DFT results

HSE06 run on AlN, Li_Al–B_Al, charge -1, spin 1/2, about C1 symmetry, nucleus: Al with 4 N at 1.86 to 1.96 Å, 1.96 Å from the atom with the most spin (remark: the isotropic part lacks core polarization) finished: isotropic ²⁷Al hyperfine coupling a = -23.8 MHz, axial ²⁷Al hyperfine coupling b (A∥ = a + 2b) = 1.01 MHz
PBEsol on HSE06 geometries run on θ-Al2O3, Si_Al–Hf_Al, charge +1, spin 1/2, on the Al site with 4 O at a mean 1.77 Å and the Al site with 6 O at a mean 1.93 Å, about Cs symmetry, nucleus: Al with 6 O at 1.81 to 2.00 Å, 3.05 Å from the atom with the most spin, mean of 2 alike (remark: this charge is never the stable one; the isotropic part lacks core polarization) finished: isotropic ²⁷Al hyperfine coupling a = 81.7 MHz, axial ²⁷Al hyperfine coupling b (A∥ = a + 2b) = 1.57 MHz